| Crystal | Symmetry | System | Method | Net magnetic moment [μB/atom] | measured |
|---|---|---|---|---|---|
| FeCaTeO6 | P312 | magnetic configuration: parallel | HSE | 0.22 | - |
| VNi2CuS4 | P-42m | - | N12 | 0.20 | - |
| Mo2Co4NbTa | P-4m2 | at the lattice parameters of TaNbW4Mo2 | GGA-PBEsol | 0.94 | - |
| CuAs2O6 | P-1 | uniaxially strained by -2.4% along [010] | vdW-DF | 0.11 | - |
| Cr2TiNbN4 | P2/m | spins up-up-down | GGA-PBEsol | 0.15 | - |
| Co2B | I4/mcm | +1% uniaxial strain along [110], other dimensions held | GGA-PBEsol | 0.61 | unstrained Co2B (I4/mcm): saturation moment per atom = 0.507 μB (printed per 3d atom) |
| CrLi2NaF6 | R-3 | - | MS1 | 0.30 | - |
| SnCo | Pm-3m | - | HSE | 0.53 | - |